Relaxed structures from a DFT study of Zr at the Σ3 (112)[1-10] symmetric tilt grain boundary in fcc Al

They can include metastable forms and reference structures, such as a clean host or a free molecule. Learned potentials proposed many of the starting structures, and made any amorphous part.

A periodic cell (Al127Zr), relaxed in r2SCAN with the first 16 atoms held:
128
Lattice="5.6493 6.9189 0 -5.6493 6.9189 0 0 0 26.7754" pbc="T T T"
Al -3.531 4.851 0.653
Al -0.706 4.851 0.653
Al 2.118 4.851 0.653
Al -0.706 11.77 0.653
Al -2.118 2.657 1.684
Al 0.706 2.657 1.684
Al -2.118 9.576 1.684
Al 0.706 9.576 1.684
Al -4.943 6.509 25.64
Al -2.118 6.509 25.64
Al 0.706 6.509 25.64
Al 3.531 6.509 25.64
Al -0.706 1.928 26.274
Al -3.531 8.847 26.274
Al -0.706 8.847 26.274
Al 2.118 8.847 26.274
Al -3.533 7.237 2.234
Al -0.707 7.237 2.21
Al 2.114 7.236 2.229
Al 4.941 7.239 2.235
Al -2.118 4.97 3.157
Al 0.703 4.971 3.158
Al 3.527 4.974 3.155
Al 0.708 11.894 3.154
Al -0.711 2.633 4.059
Al 2.111 2.634 4.058
Al -0.707 9.553 4.052
Al 2.119 9.552 4.054
Al -4.949 7.242 4.785
Al -2.126 7.235 4.778
Al 0.698 7.237 4.777
Al 3.517 7.242 4.785
Al -3.539 4.936 5.614
Al -0.717 4.944 5.636
Al 2.099 4.938 5.615
Al -0.72 11.862 5.599
Al 0.684 2.612 6.469
Al -2.138 9.526 6.453
Al 0.688 9.528 6.452
Al 3.513 9.532 6.466
Al -3.554 7.213 7.267
Al -0.727 7.212 7.299
Al 2.095 7.214 7.265
Al 4.921 7.222 7.268
Al 3.509 4.909 8.041
Al 0.675 11.826 8.04
Al -2.145 4.903 8.094
Al 0.679 4.912 8.091
Al -0.739 2.581 8.902
Al -3.541 9.489 8.899
Al -0.734 9.506 8.866
Al 2.072 9.488 8.895
Al -4.974 7.179 9.779
Al -2.151 7.194 9.817
Al 0.67 7.187 9.816
Al 3.495 7.181 9.777
Al -3.59 4.873 10.472
Al -0.738 4.913 10.539
Al 2.11 4.874 10.478
Al -0.737 11.784 10.465
Al 0.676 2.57 11.311
Al -2.129 9.49 11.313
Al 0.656 9.49 11.311
Al 3.49 9.488 11.309
Al 4.909 7.261 12.339
Al -3.602 7.239 12.399
Al 2.126 7.241 12.396
Zr -0.74 7.21 12.531
Al -2.229 4.8 12.856
Al 0.748 4.8 12.857
Al 3.514 4.903 12.864
Al 0.65 11.825 12.865
Al 0.648 2.168 14.042
Al 3.524 9.087 14.04
Al -2.167 9.175 14.059
Al 0.692 9.174 14.061
Al -3.561 4.361 15.124
Al -0.741 4.368 15.095
Al 2.082 4.358 15.121
Al -0.741 11.294 15.129
Al -2.149 6.739 15.342
Al 0.674 6.731 15.35
Al -4.963 6.685 15.546
Al 3.487 6.685 15.552
Al -0.739 1.99 16.521
Al -3.548 8.907 16.517
Al -0.741 8.933 16.543
Al 2.073 8.912 16.523
Al -2.139 4.292 17.448
Al 0.671 4.294 17.448
Al 3.501 4.311 17.465
Al 0.68 11.231 17.465
Al -0.735 6.602 18.031
Al -3.547 6.605 18.109
Al 2.083 6.6 18.11
Al 4.917 6.617 18.13
Al 0.689 1.966 18.982
Al -2.137 8.881 18.982
Al 0.678 8.884 18.98
Al 3.505 8.885 18.981
Al -0.725 4.28 19.848
Al 2.103 4.274 19.849
Al 2.1 11.193 19.847
Al -0.724 11.201 19.856
Al -4.95 6.58 20.619
Al -2.123 6.574 20.613
Al 0.686 6.575 20.618
Al 3.513 6.579 20.617
Al -0.717 1.957 21.426
Al -3.542 8.871 21.432
Al -0.721 8.871 21.431
Al 2.108 8.868 21.431
Al -2.12 4.256 22.275
Al 0.7 4.255 22.276
Al -2.127 11.177 22.273
Al 0.702 11.178 22.27
Al -3.532 6.56 23.101
Al -0.71 6.561 23.108
Al 2.114 6.56 23.105
Al 4.94 6.561 23.105
Al 0.703 1.934 23.861
Al -2.122 8.855 23.864
Al 0.7 8.854 23.864
Al 3.53 8.852 23.859
Al -0.702 4.234 24.699
Al 2.121 4.237 24.698
Al -0.707 11.156 24.7
Al 2.119 11.155 24.698

A periodic cell (Al127Zr), relaxed in r2SCAN with the first 16 atoms held:
128
Lattice="5.6493 6.9189 0 -5.6493 6.9189 0 0 0 26.7754" pbc="T T T"
Al -3.531 4.851 0.653
Al -0.706 4.851 0.653
Al 2.118 4.851 0.653
Al -0.706 11.77 0.653
Al -2.118 2.657 1.684
Al 0.706 2.657 1.684
Al -2.118 9.576 1.684
Al 0.706 9.576 1.684
Al -4.943 6.509 25.64
Al -2.118 6.509 25.64
Al 0.706 6.509 25.64
Al 3.531 6.509 25.64
Al -0.706 1.928 26.274
Al -3.531 8.847 26.274
Al -0.706 8.847 26.274
Al 2.118 8.847 26.274
Al -3.535 7.245 2.207
Al -0.707 7.243 2.198
Al 2.117 7.243 2.204
Al 4.939 7.245 2.211
Al -2.12 4.988 3.136
Al 0.702 4.986 3.136
Al 3.53 4.988 3.138
Al 0.701 11.908 3.139
Al -0.707 2.663 4.039
Al 2.118 2.665 4.042
Al -0.706 9.583 4.037
Al 2.119 9.582 4.041
Al -4.948 7.272 4.747
Al -2.121 7.273 4.735
Al 0.703 7.272 4.734
Al 3.524 7.271 4.748
Al -3.535 4.978 5.582
Al -0.713 4.981 5.585
Al 2.107 4.977 5.585
Al -0.717 11.896 5.588
Al -2.132 2.659 6.436
Al 0.693 2.655 6.437
Al -2.132 9.574 6.435
Al 0.694 9.577 6.434
Al -3.549 7.27 7.22
Al -0.722 7.274 7.224
Al 2.103 7.27 7.219
Al 4.928 7.269 7.233
Al -2.138 4.963 8.025
Al 0.684 4.966 8.025
Al 3.508 4.961 8.028
Al 0.687 11.882 8.028
Al -0.726 2.654 8.861
Al 2.094 2.658 8.858
Al -0.725 9.58 8.861
Al 2.1 9.579 8.855
Al -4.967 7.27 9.695
Al -2.148 7.269 9.686
Al 0.685 7.27 9.684
Al 3.503 7.27 9.692
Al -0.735 4.957 10.449
Al -3.552 4.968 10.451
Al 2.083 4.967 10.452
Al -0.733 11.891 10.451
Al -2.146 2.662 11.289
Al 0.678 2.657 11.289
Al -2.149 9.583 11.28
Al 0.685 9.58 11.275
Al -0.737 7.278 12.136
Al -3.561 7.286 12.218
Al 2.084 7.29 12.22
Al 4.912 7.293 12.209
Al 3.486 4.947 12.853
Al -2.142 4.966 12.874
Al 0.662 4.971 12.874
Al 0.683 11.866 12.85
Al 0.668 2.005 14.03
Al -2.177 8.949 13.965
Al 0.697 8.944 13.962
Al 3.504 8.935 14.023
Al -0.742 11.211 15.017
Al -0.74 4.184 15.06
Al 2.083 4.208 15.055
Al 2.082 11.13 15.055
Al -2.175 6.506 15.595
Al 0.697 6.511 15.582
Al -4.974 6.539 15.659
Al 3.495 6.539 15.652
Zr -0.734 8.807 16.443
Al -3.598 8.792 16.524
Al 2.13 8.799 16.522
Al -0.738 1.876 16.555
Al -2.159 4.203 17.426
Al 0.682 4.202 17.423
Al -2.148 11.124 17.441
Al 0.676 11.129 17.447
Al -3.566 6.509 18.172
Al -0.734 6.494 18.157
Al 2.091 6.507 18.16
Al 4.914 6.5 18.183
Al 0.681 1.885 18.995
Al -2.142 8.809 18.994
Al 0.682 8.804 18.999
Al 3.504 8.801 18.995
Al -0.73 4.206 19.839
Al 2.107 4.207 19.857
Al -0.73 11.135 19.871
Al 2.081 11.124 19.857
Al -2.142 6.521 20.635
Al 0.692 6.521 20.638
Al -4.969 6.528 20.668
Al 3.518 6.522 20.665
Al -0.726 8.827 21.44
Al -0.727 1.916 21.452
Al -3.551 8.831 21.452
Al 2.101 8.829 21.451
Al -2.123 4.224 22.278
Al 0.691 4.221 22.283
Al -2.131 11.143 22.294
Al 0.694 11.143 22.295
Al -3.539 6.532 23.123
Al -0.716 6.536 23.103
Al 2.108 6.533 23.116
Al 4.931 6.538 23.132
Al 0.7 1.917 23.876
Al -2.126 8.83 23.869
Al 0.7 8.831 23.868
Al 3.522 8.837 23.873
Al -0.71 4.224 24.704
Al 2.114 4.219 24.703
Al -0.707 11.142 24.71
Al 2.121 11.138 24.703

A periodic cell (Al127Zr), relaxed in r2SCAN with the first 16 atoms held:
128
Lattice="5.6493 6.9189 0 -5.6493 6.9189 0 0 0 26.7754" pbc="T T T"
Al -3.531 4.851 0.653
Al -0.706 4.851 0.653
Al 2.118 4.851 0.653
Al -0.706 11.77 0.653
Al -2.118 2.657 1.684
Al 0.706 2.657 1.684
Al -2.118 9.576 1.684
Al 0.706 9.576 1.684
Al -4.943 6.509 25.64
Al -2.118 6.509 25.64
Al 0.706 6.509 25.64
Al 3.531 6.509 25.64
Al -0.706 1.928 26.274
Al -3.531 8.847 26.274
Al -0.706 8.847 26.274
Al 2.118 8.847 26.274
Al -3.537 7.256 2.165
Al -0.71 7.257 2.175
Al 2.113 7.257 2.171
Al 4.942 7.258 2.168
Al -2.128 5.037 3.126
Al 0.7 5.037 3.122
Al 3.523 5.034 3.13
Al 0.701 11.953 3.132
Al 2.113 2.746 4.038
Al -0.715 2.752 4.029
Al 2.109 9.668 4.039
Al -0.712 9.672 4.052
Al -4.957 7.368 4.694
Al -2.127 7.365 4.708
Al 0.689 7.363 4.705
Al 3.519 7.368 4.696
Al -3.546 5.093 5.572
Al -0.72 5.1 5.573
Al 2.103 5.096 5.573
Al -0.72 12.016 5.584
Al -2.129 2.801 6.425
Al 0.684 2.799 6.422
Al -2.14 9.713 6.455
Al 0.693 9.716 6.453
Al -3.566 7.413 7.171
Al -0.728 7.408 7.193
Al 2.11 7.417 7.168
Al 4.921 7.423 7.158
Al -2.143 5.117 8.032
Al 0.684 5.117 8.034
Al 3.504 5.133 8.035
Al 0.681 12.048 8.034
Al -0.73 2.835 8.861
Al 2.091 2.838 8.874
Al -0.732 9.756 8.895
Al 2.095 9.761 8.883
Al -4.959 7.489 9.61
Al -2.148 7.471 9.633
Al 0.677 7.473 9.637
Al 3.496 7.487 9.61
Al -3.524 5.161 10.493
Al -0.736 5.162 10.47
Al 2.055 5.159 10.495
Zr -0.735 12.122 10.58
Al -2.152 2.907 11.348
Al 0.681 2.908 11.352
Al -2.166 9.804 11.397
Al 0.696 9.811 11.407
Al -0.737 7.5 12.05
Al 2.075 7.516 12.049
Al -3.554 7.517 12.051
Al 4.91 7.593 12.073
Al -2.147 5.295 12.964
Al 0.666 5.294 12.963
Al 3.471 5.31 13.038
Al 0.699 12.216 13.037
Al 0.681 1.707 14.127
Al 3.484 8.624 14.128
Al -2.152 8.652 14.121
Al 0.665 8.664 14.116
Al -0.744 4.002 14.936
Al 2.075 3.999 14.947
Al 2.084 10.921 14.947
Al -0.747 10.911 15
Al -4.975 6.326 15.728
Al -2.154 6.33 15.721
Al 0.664 6.332 15.716
Al 3.486 6.325 15.725
Al -0.744 1.721 16.572
Al -3.566 8.638 16.573
Al -0.745 8.633 16.576
Al 2.075 8.641 16.572
Al -2.151 4.044 17.393
Al 0.667 4.044 17.388
Al -2.161 10.965 17.397
Al 0.676 10.966 17.398
Al -3.561 6.373 18.19
Al -0.741 6.367 18.187
Al 2.082 6.369 18.188
Al 4.91 6.371 18.183
Al 0.681 1.767 19.009
Al -2.145 8.689 19.009
Al 0.678 8.691 19.011
Al 3.501 8.685 19.011
Al -0.728 4.099 19.823
Al 2.093 4.096 19.83
Al -0.731 11.018 19.826
Al 2.099 11.017 19.831
Al -4.959 6.417 20.651
Al -2.133 6.418 20.651
Al 0.687 6.42 20.651
Al 3.511 6.418 20.651
Al -0.723 1.824 21.447
Al -3.546 8.744 21.452
Al -0.72 8.745 21.451
Al 2.104 8.742 21.451
Al -2.125 4.148 22.273
Al 0.703 4.151 22.272
Al -2.121 11.068 22.279
Al 0.702 11.068 22.279
Al -3.531 6.472 23.116
Al -0.707 6.473 23.117
Al 2.114 6.473 23.114
Al 4.938 6.473 23.118
Al 0.699 1.865 23.871
Al -2.119 8.783 23.874
Al 0.703 8.782 23.874
Al 3.528 8.783 23.87
Al -0.706 4.2 24.701
Al 2.119 4.202 24.703
Al -0.7 11.118 24.705
Al 2.123 11.116 24.703

A periodic cell (Al127Zr), relaxed in r2SCAN with the first 16 atoms held:
128
Lattice="5.6493 6.9189 0 -5.6493 6.9189 0 0 0 26.7754" pbc="T T T"
Al -3.531 4.851 0.653
Al -0.706 4.851 0.653
Al 2.118 4.851 0.653
Al -0.706 11.77 0.653
Al -2.118 2.657 1.684
Al 0.706 2.657 1.684
Al -2.118 9.576 1.684
Al 0.706 9.576 1.684
Al -4.943 6.509 25.64
Al -2.118 6.509 25.64
Al 0.706 6.509 25.64
Al 3.531 6.509 25.64
Al -0.706 1.928 26.274
Al -3.531 8.847 26.274
Al -0.706 8.847 26.274
Al 2.118 8.847 26.274
Al -3.532 7.237 2.223
Al -0.712 7.239 2.227
Al 2.115 7.239 2.222
Al 4.942 7.238 2.228
Al 3.526 4.979 3.149
Al -2.127 4.978 3.151
Al 0.699 4.979 3.151
Al 0.7 11.899 3.154
Al -0.71 9.565 4.05
Al -0.711 2.648 4.055
Al 2.114 2.646 4.05
Al 2.116 9.566 4.052
Al -4.955 7.252 4.769
Al -2.129 7.251 4.773
Al 0.698 7.252 4.772
Al 3.523 7.253 4.766
Al -3.545 4.952 5.61
Al -0.719 4.953 5.611
Al 2.109 4.955 5.605
Al -0.721 11.873 5.606
Al -2.138 2.623 6.462
Al 0.69 2.626 6.455
Al -2.137 9.549 6.459
Al 0.684 9.547 6.455
Al -3.557 7.242 7.259
Al -0.729 7.24 7.264
Al 2.095 7.237 7.255
Al 4.922 7.236 7.255
Al -2.147 4.927 8.049
Al 0.679 4.923 8.053
Al 3.505 4.933 8.071
Al 0.676 11.848 8.051
Al -0.731 2.608 8.884
Al 2.089 2.621 8.889
Al -0.737 9.543 8.893
Al 2.081 9.526 8.889
Al -4.98 7.227 9.738
Al -2.154 7.22 9.727
Al 0.672 7.227 9.745
Al 3.497 7.217 9.768
Al -3.567 4.92 10.469
Al -0.745 4.917 10.468
Al 2.074 4.928 10.5
Al -0.737 11.85 10.5
Al 0.653 2.598 11.331
Al -2.158 9.511 11.307
Al 0.683 9.518 11.337
Al 3.493 9.537 11.269
Al -3.586 7.269 12.275
Al -0.736 7.266 12.274
Al 2.097 7.24 12.363
Al 4.873 7.233 12.359
Al 3.486 4.821 12.871
Al -2.164 4.938 12.861
Al 0.645 4.915 12.863
Al 0.678 11.84 12.867
Al 3.488 9.214 13.933
Al -2.158 8.952 14.04
Al 0.64 2.035 14.068
Al 0.688 8.947 14.078
Al 2.032 4.212 15.078
Al -0.744 4.303 15.092
Al -0.708 11.135 15.082
Al 2.064 11.22 15.093
Zr 3.484 6.658 15.217
Al -4.952 6.585 15.617
Al -2.16 6.612 15.579
Al 0.63 6.578 15.637
Al -0.766 1.946 16.519
Al -3.568 8.851 16.536
Al -0.752 8.852 16.537
Al 2.103 8.861 16.52
Al 3.492 4.287 17.374
Al -2.158 4.223 17.451
Al 0.655 4.226 17.455
Al 0.677 11.143 17.453
Al -3.571 6.544 18.133
Al -0.742 6.547 18.138
Al 2.104 6.567 18.059
Al 4.889 6.56 18.057
Al 0.656 1.913 18.982
Al -2.152 8.848 18.975
Al 0.692 8.833 18.985
Al 3.499 8.852 19.013
Al 2.098 4.254 19.814
Al -0.741 11.172 19.82
Al -0.738 4.254 19.858
Al 2.097 11.17 19.86
Al -4.971 6.547 20.625
Al 3.507 6.545 20.604
Al -2.143 6.561 20.631
Al 0.69 6.551 20.627
Al -0.729 1.937 21.442
Al -3.552 8.862 21.428
Al -0.728 8.861 21.429
Al 2.097 8.856 21.442
Al -2.132 4.247 22.284
Al 0.701 4.241 22.272
Al -2.13 11.165 22.262
Al 0.69 11.161 22.27
Al -3.542 6.549 23.101
Al -0.711 6.549 23.102
Al 2.112 6.546 23.106
Al 4.931 6.544 23.106
Al 0.702 1.923 23.865
Al -2.125 8.841 23.86
Al 0.699 8.842 23.864
Al 3.526 8.845 23.866
Al -0.7 4.233 24.699
Al 2.122 4.226 24.699
Al -0.711 11.144 24.696
Al 2.115 11.153 24.697

A periodic cell (Al127Zr), relaxed in r2SCAN with the first 16 atoms held:
128
Lattice="5.6493 6.9189 0 -5.6493 6.9189 0 0 0 26.7754" pbc="T T T"
Al -3.531 4.851 0.653
Al -0.706 4.851 0.653
Al 2.118 4.851 0.653
Al -0.706 11.77 0.653
Al -2.118 2.657 1.684
Al 0.706 2.657 1.684
Al -2.118 9.576 1.684
Al 0.706 9.576 1.684
Al -4.943 6.509 25.64
Al -2.118 6.509 25.64
Al 0.706 6.509 25.64
Al 3.531 6.509 25.64
Al -0.706 1.928 26.274
Al -3.531 8.847 26.274
Al -0.706 8.847 26.274
Al 2.118 8.847 26.274
Al -3.534 7.238 2.22
Al -0.708 7.241 2.223
Al 2.108 7.245 2.214
Al 4.937 7.243 2.204
Al 0.696 4.982 3.145
Al 3.52 4.988 3.129
Al 0.698 11.899 3.145
Al -2.125 4.98 3.159
Al -0.72 2.65 4.049
Al 2.114 2.657 4.032
Al -0.715 9.573 4.033
Al 2.115 9.568 4.049
Al -4.963 7.259 4.75
Al -2.132 7.259 4.77
Al 0.697 7.255 4.757
Al 3.517 7.26 4.751
Al -3.556 4.955 5.612
Al -0.716 4.959 5.613
Al 2.108 4.962 5.581
Al -0.729 11.881 5.576
Al 0.698 2.628 6.44
Al 0.67 9.542 6.44
Al -2.138 9.557 6.423
Al -2.142 2.625 6.461
Al -3.563 7.248 7.249
Al 2.095 7.234 7.248
Al 4.914 7.232 7.248
Al -0.73 7.242 7.253
Al 0.686 4.926 8.043
Al 3.502 4.92 8.03
Al 0.667 11.843 8.032
Al -2.147 4.922 8.06
Al -0.732 2.622 8.89
Al 2.093 2.635 8.876
Al 2.083 9.54 8.887
Al -0.737 9.557 8.876
Al -5.012 7.221 9.739
Al 0.711 7.224 9.743
Al 3.499 7.235 9.736
Zr -2.154 7.236 9.808
Al -3.598 4.893 10.492
Al -0.707 4.899 10.492
Al 2.091 4.932 10.475
Al -0.742 11.849 10.477
Al 0.686 2.613 11.307
Al 0.667 9.538 11.309
Al 3.502 9.544 11.323
Al -2.152 9.601 11.378
Al 2.091 7.28 12.279
Al 4.901 7.28 12.283
Al -3.575 7.277 12.382
Al -0.723 7.272 12.374
Al -2.153 4.926 12.878
Al 0.667 4.919 12.894
Al 3.498 4.945 12.898
Al 0.671 11.842 12.9
Al 0.67 2.094 14.043
Al 0.675 9.012 14.044
Al -2.152 9.034 14.09
Al 3.499 8.975 14.056
Al -0.753 4.266 15.106
Al 2.08 4.29 15.109
Al -0.735 11.207 15.108
Al 2.094 11.182 15.105
Al -4.97 6.606 15.606
Al -2.154 6.606 15.552
Al 0.669 6.6 15.617
Al 3.499 6.606 15.632
Al -0.735 1.931 16.548
Al -3.564 8.853 16.547
Al -0.741 8.851 16.545
Al 2.082 8.85 16.547
Al -2.152 4.244 17.462
Al 0.674 4.242 17.454
Al -2.152 11.163 17.461
Al 0.675 11.161 17.454
Al -3.556 6.553 18.14
Al -0.741 6.554 18.146
Al 2.087 6.552 18.152
Al 4.92 6.553 18.154
Al 0.683 1.922 19
Al -2.144 8.838 18.998
Al 0.684 8.84 18.998
Al 3.507 8.841 18.993
Al -0.726 4.243 19.854
Al 2.095 4.24 19.854
Al -0.726 11.161 19.853
Al 2.096 11.162 19.855
Al -4.957 6.547 20.64
Al -2.136 6.548 20.641
Al 0.689 6.545 20.64
Al 3.515 6.547 20.64
Al -0.725 1.932 21.442
Al -3.548 8.85 21.447
Al -0.724 8.851 21.448
Al 2.103 8.851 21.442
Al -2.126 4.237 22.285
Al 0.697 4.238 22.286
Al -2.129 11.156 22.283
Al 0.697 11.157 22.286
Al -3.538 6.546 23.115
Al -0.715 6.541 23.117
Al 2.112 6.543 23.118
Al 4.935 6.546 23.116
Al 0.698 1.924 23.871
Al -2.127 8.839 23.87
Al 0.701 8.841 23.871
Al 3.526 8.84 23.865
Al -0.705 4.225 24.706
Al 2.12 4.228 24.706
Al -0.709 11.149 24.707
Al 2.12 11.143 24.705

A periodic cell (Al127Zr), relaxed in r2SCAN with the first 16 atoms held:
128
Lattice="5.6493 6.9189 0 -5.6493 6.9189 0 0 0 26.7754" pbc="T T T"
Al -3.531 4.851 0.653
Al -0.706 4.851 0.653
Al 2.118 4.851 0.653
Al -0.706 11.77 0.653
Al -2.118 2.657 1.684
Al 0.706 2.657 1.684
Al -2.118 9.576 1.684
Al 0.706 9.576 1.684
Al -4.943 6.509 25.64
Al -2.118 6.509 25.64
Al 0.706 6.509 25.64
Al 3.531 6.509 25.64
Al -0.706 1.928 26.274
Al -3.531 8.847 26.274
Al -0.706 8.847 26.274
Al 2.118 8.847 26.274
Al -3.53 7.263 2.164
Al -0.71 7.264 2.169
Al 2.114 7.266 2.171
Al 4.943 7.265 2.168
Al -2.122 5.052 3.135
Al 0.701 5.051 3.131
Al 3.527 5.052 3.128
Al 0.704 11.97 3.129
Al -0.707 2.783 4.056
Al 2.117 2.782 4.056
Al -0.713 9.7 4.057
Al 2.11 9.702 4.056
Al -4.948 7.4 4.702
Al -2.125 7.404 4.711
Al 0.695 7.403 4.706
Al 3.521 7.405 4.688
Al -3.543 5.146 5.591
Al -0.715 5.148 5.592
Al 2.109 5.148 5.582
Al -0.718 12.066 5.579
Al -2.129 2.872 6.459
Al 0.704 2.86 6.474
Al -2.128 9.78 6.49
Al 0.686 9.777 6.471
Al 2.11 7.498 7.149
Al 4.928 7.499 7.15
Al -3.537 7.488 7.194
Al -0.729 7.492 7.189
Al 0.711 5.195 8.049
Al 3.515 5.215 8.013
Al 0.673 12.113 8.049
Al -2.136 5.198 8.053
Al -0.72 2.928 8.923
Al 2.098 9.844 8.921
Al 2.123 2.966 9.008
Al -0.748 9.875 9.001
Al -4.971 7.546 9.569
Al 0.689 7.545 9.573
Al 3.508 7.543 9.572
Al -2.139 7.6 9.641
Al -3.544 5.279 10.5
Al -0.737 5.279 10.498
Al 2.122 5.297 10.515
Al -0.75 12.216 10.504
Al 0.659 3.04 11.407
Al 0.71 9.952 11.393
Al -2.145 3.071 11.466
Al 2.071 7.689 11.943
Al 4.93 7.69 11.941
Zr -2.137 10.069 11.876
Al -3.59 7.603 11.959
Al -0.707 7.6 11.953
Al 0.699 5.433 12.948
Al 0.644 12.341 12.948
Al -2.149 5.442 13.004
Al 3.498 5.745 13.117
Al 0.662 1.62 14.119
Al 0.662 8.548 14.108
Al 3.491 8.522 14.127
Al -2.16 8.34 14.184
Al 2.113 3.882 14.74
Al -0.731 3.925 14.836
Al -0.79 10.803 14.751
Al 2.058 10.845 14.838
Al -5.009 6.225 15.685
Al -2.167 6.184 15.749
Al 0.669 6.225 15.685
Al 3.479 6.25 15.774
Al -3.588 8.565 16.538
Al -0.736 8.565 16.538
Al -0.752 1.64 16.555
Al 2.074 8.562 16.554
Al -2.165 3.95 17.348
Al 0.668 3.968 17.321
Al -2.167 10.866 17.299
Al 0.656 10.888 17.325
Al -3.577 6.303 18.166
Al -0.743 6.303 18.162
Al 2.069 6.285 18.166
Al 4.907 6.286 18.165
Al 0.673 1.701 18.988
Al -2.153 8.623 18.97
Al 0.676 8.623 18.988
Al 3.496 8.619 18.988
Al -0.733 4.039 19.791
Al 2.089 4.033 19.791
Al -0.736 10.952 19.792
Al 2.088 10.957 19.791
Al -4.963 6.368 20.633
Al -2.141 6.368 20.628
Al 0.684 6.369 20.636
Al 3.508 6.365 20.628
Al -0.724 1.78 21.426
Al -3.546 8.698 21.431
Al -0.727 8.696 21.431
Al 2.098 8.7 21.427
Al -2.128 4.114 22.255
Al 0.701 4.109 22.254
Al -2.127 11.029 22.255
Al 0.696 11.029 22.255
Al -3.533 6.443 23.104
Al -0.712 6.444 23.109
Al 2.113 6.448 23.102
Al 4.935 6.448 23.101
Al 0.701 1.847 23.861
Al -2.123 8.76 23.865
Al 0.702 8.76 23.86
Al 3.525 8.766 23.863
Al -0.704 4.187 24.696
Al 2.123 4.187 24.693
Al -0.703 11.104 24.693
Al 2.122 11.105 24.698

A slab (Al127Zr), relaxed in r2SCAN with the first 16 atoms held:
128
Lattice="5.6493 6.9189 0 -5.6493 6.9189 0 0 0 38.37" pbc="T T F"
Al -4.946 6.521 17.915
Al -2.121 6.521 17.915
Al 0.703 6.521 17.915
Al 3.528 6.521 17.915
Al -0.709 1.93 18.584
Al -3.533 8.849 18.584
Al -0.709 8.849 18.584
Al 2.116 8.849 18.584
Al -3.533 4.887 19.699
Al -0.709 4.887 19.699
Al 2.116 4.887 19.699
Al -0.709 11.806 19.699
Al -2.121 2.717 20.74
Al 0.703 2.718 20.74
Al -2.121 9.636 20.74
Al 0.703 9.636 20.74
Al 0.724 1.969 6.465
Al -2.101 8.89 6.462
Al 0.723 8.891 6.463
Al 3.547 8.889 6.464
Al -0.69 4.23 7.241
Al 2.134 4.228 7.244
Al -0.691 11.148 7.241
Al 2.134 11.148 7.241
Al -4.931 6.533 7.939
Al -2.105 6.532 7.939
Al 0.72 6.532 7.939
Al 3.544 6.533 7.943
Al -0.688 1.934 8.893
Al -3.512 8.853 8.892
Al -0.688 8.853 8.891
Al 2.137 8.853 8.893
Al -2.101 4.244 9.701
Al 0.723 4.243 9.702
Al -2.102 11.16 9.704
Al 0.724 11.162 9.702
Al -3.518 6.553 10.462
Al -0.693 6.554 10.463
Al 2.132 6.553 10.464
Al 4.957 6.553 10.463
Al 0.717 1.931 11.307
Al -2.108 8.851 11.306
Al 0.716 8.852 11.307
Al 3.542 8.851 11.307
Al -0.701 4.249 12.124
Al 2.123 4.25 12.124
Al -0.701 11.17 12.124
Al 2.124 11.169 12.124
Al -4.941 6.549 12.932
Al -2.115 6.549 12.934
Al 0.706 6.549 12.935
Al 3.532 6.55 12.932
Al -0.704 1.93 13.748
Al -3.528 8.85 13.748
Al -0.704 8.851 13.747
Al 2.122 8.851 13.748
Al -2.12 4.235 14.562
Al 0.705 4.236 14.563
Al -2.119 11.158 14.562
Al 0.704 11.157 14.563
Al -3.533 6.538 15.405
Al -0.708 6.539 15.405
Al 2.115 6.538 15.404
Al 4.941 6.538 15.405
Al 0.702 1.925 16.172
Al -2.121 8.843 16.171
Al 0.703 8.843 16.172
Al 3.527 8.843 16.172
Al -0.706 4.225 16.989
Al 2.118 4.226 16.988
Al -0.707 11.144 16.992
Al 2.119 11.143 16.989
Al -3.529 7.293 21.247
Al -0.705 7.292 21.245
Al 2.116 7.292 21.24
Al 4.944 7.295 21.257
Al -2.12 5.059 22.185
Al 0.706 5.056 22.186
Al 3.528 5.05 22.195
Al 0.705 11.97 22.196
Al -0.703 2.735 23.091
Al 2.124 2.734 23.098
Al 2.117 9.65 23.096
Al -0.705 9.657 23.112
Al -4.941 7.347 23.777
Al -2.109 7.343 23.796
Al 0.708 7.343 23.791
Al 3.535 7.345 23.773
Al -3.525 5.054 24.645
Al -0.698 5.054 24.641
Al 2.125 5.055 24.642
Al -0.7 11.97 24.657
Al -2.106 2.739 25.492
Al 0.707 2.741 25.492
Al -2.12 9.66 25.516
Al 0.726 9.655 25.518
Al -3.542 7.35 26.263
Al -0.695 7.347 26.277
Al 2.147 7.35 26.264
Al 4.952 7.359 26.258
Al -2.098 5.033 27.099
Al 0.714 5.036 27.096
Al 3.55 5.042 27.113
Al 0.718 11.957 27.118
Al -0.694 2.719 27.945
Al -0.69 9.635 27.95
Al 2.122 2.748 27.971
Al 2.14 9.663 27.965
Al -4.933 7.34 28.743
Al 3.545 7.344 28.74
Al -2.116 7.36 28.702
Al 0.735 7.36 28.701
Al -0.685 5.032 29.503
Al -3.468 5.057 29.547
Al 2.089 5.066 29.552
Zr -0.694 11.904 29.669
Al -2.102 2.727 30.45
Al 0.716 2.723 30.451
Al -2.133 9.623 30.476
Al 0.748 9.628 30.486
Al -0.689 7.338 31.142
Al -3.482 7.409 31.21
Al 2.099 7.42 31.21
Al 4.963 7.415 31.255
Al -2.05 5.077 31.986
Al 0.675 5.078 31.982
Al 3.355 5.175 32.046
Al 0.919 12.076 32.042
